Calculated properties

* Ta3FeRh2 [P4/mmm]: PBEsol bulk modulus K 258 GPa
* MgZn5 [#187]: HSE06 density of states within about 0.2 eV of the Fermi energy 0.217 states/eV per atom
* L12 Ni3Co [#221]: PBEsol volume 10.4 Å³ per atom
* Ta3Ru4Cu [#47]: MACE-MPA-0 (machine-learned potential) ΔEf -0.32 eV/atom
* AlTaO4 [#65]: LDA calculated E_gap 1.74 eV
* Hf2TeSeS8 [#2]: r2SCAN+D3(BJ)+SOC hole effective mass mh* harmonically averaged over directions 0.321 m_0
* MgHgTe2 [#31]: PBEsol volume 33.9 Å³ per atom
* TaVGe [#139]: MACE-MPA-0 (machine-learned potential) (remark: without LO-TO splitting) highest phonon wavenumber at q = 0 (without LO–TO splitting) 291 cm-1
* TeSe3O [#1], +2% biaxial strain in the (010) plane, other dimensions held: HSE06 (remark: doubtful: two programs disagree under PBEsol) shortest Te nearest-neighbour distance 1.820 Å, maximum distance from Te to its first-shell neighbors 2.656 Å
* YSi2TaO8 [#82]: PBEsol (remark: doubtful) me* 4.16 m_0
* ScInN2 [#129]: PBEsol calculated lowest direct bandgap 0.537 eV
* Pb3ZnSe3Te [#160]: r2SCAN+rVV10 (remark: doubtful: this method may have relaxed the cell to another structure than the given one) calculated E_gap 0.43 eV